Simulation summary

r2SCAN+rVV10 run on As1 La2 P1 (space group #166), (11-20) surface plane, thickness t = 6.4 Å finished: density of electronic states g(E) within roughly 0.2 eV on either side of the Fermi level = 0.506 states/eV per atom
OFR2 run on Ag6 Cu1 La4 Ni1 (space group #42) finished: density of electronic states g(E) within roughly 0.4 eV on either side of the Fermi level = 0.728 states/eV per atom
HSE06 run on MoRh4Pt4 (space group I4/mmm) finished: density of electronic states g(E) within roughly 0.2 eV on either side of the Fermi level = 0.743 states/eV per atom
PBEsol run on Si4 Ti1 V1 (space group #12), (001) surface plane, thickness t = 14.2 Å finished: WF = 4.34 eV
PET-OMat-S (machine-learned potential) run on Fe3 Ge2 Pb1 (space group #191) finished: formation energy from the elements = 0.04 eV atom⁻¹
r2SCAN run on Ge1 Zr2 (space group #157), neutral v_Ge (site 1 of 2), supercell size: 27 atoms, chemical potential limit: Ge-rich finished: defect formation energy = 3.65 eV
PET-OMat-S (machine-learned potential) run on Hg1 Si1 Te4 Tl2 (space group #121), (001) surface plane, thickness t = 14.0 Å finished: specific surface energy = 0.38 J m-2
HSE06 run on B2 C1 Ni2 Sc1 (space group #139) finished: density of electronic states g(E) within roughly 0.2 eV on either side of the Fermi level = 0.432 states/eV per atom
PBEsol run on Fe4Pt4Pd2MnNi5 (space group P2/m) finished: net spin moment = 1.34 Bohr magnetons per atom
r2SCAN run on Mn2 Pt1 Ti1 (space group #123), neutral v_Pt, pure-element reservoirs, 32-atom supercell finished: defect formation energy = 3.90 eV
PBEsol run on Fe1 S6 Ta3 (space group #182), Co_Fe, substituted fraction x = 1/4 finished: density of electronic states g(E) within roughly 0.4 eV on either side of the Fermi level = 0.400 states/eV per atom, spin polarization near the Fermi level = 1.41 %, largest atomic spin magnetic moment = 0.493 μB
r2SCAN+rVV10 run on Cr1 Mo2 W1 (space group #123), (110) surface plane, thickness t = 8.7 Å finished: specific surface energy = 3.51 J m-2
r2SCAN run on Al2 Ni1 Ta1, (110)-oriented slab, ~8 Å thick, indexed on the ordered crystal's axes, outermost Al replaced by Ti finished: WF = 4.44 eV
r2SCAN run on L11 PdAg (space group #166), Cu_Pd, substituted fraction x = 1/16 finished: substitutional energy = 0.24 eV
PBEsol run on Ba2 Cr1 F1 O3 (space group #129) finished: lowest zone-centre optic mode frequency (negative when imaginary) = 42.27 cm⁻¹
r2SCAN+D3(BJ)-ATM run on Ag3 Sn1 (space group #139), (100) surface plane, thickness t = 6.3 Å finished: density of electronic states g(E) within roughly 0.2 eV on either side of the Fermi level = 0.377 states/eV per atom
r2SCAN run on O1 Sc3 Zn1 (space group #221) finished: a-axis lattice constant = 4.346 Å, calculated density = 4.374 g/cm^3, mean nearest-neighbor separation = 2.353 Å, mean Zn–neighbor distance (12 nearest neighbors) = 3.073 Å
r2SCAN run on Al2 La3 Mg1 (space group #164), Zr_La (next to 4 Al and 4 Mg), substituted fraction x = 1/18 finished: substitutional energy = 0.41 eV
r2SCAN run on Mo6AgSe8 (space group R-3) finished: a-axis lattice constant = 9.806 Å, c-axis lattice parameter = 11.34 Å; vs experiment: a = 9.65, c = 11.3 Å (rhombohedral, hexagonal axes)
r2SCAN run on Ru3 Ti4 W1 (space group #123), (110) surface plane, thickness t = 6.5 Å finished: WF = 4.63 eV
TM run on W5GeSi9 (space group I4mm), Nb substituting for W (site 1 of 5), 10% Nb finished: density of electronic states g(E) within roughly 0.4 eV on either side of the Fermi level = 0.179 states/eV per atom
PBEsol+D3(BJ) run on Ag1 Bi1 Sr2 (space group #225), (110) surface plane, thickness t = 8.4 Å finished: WF = 2.50 eV
LDA (VWN) run on VCr (space group Cmmm), (010) surface, 10.4 Å film finished: calculated bandgap energy = 0.00 eV
PBEsol run on Mn1 O2 (space group #87), (110) surface plane, thickness t = 6.9 Å (remark: not the ground state) finished: specific surface energy = 0.78 J m-2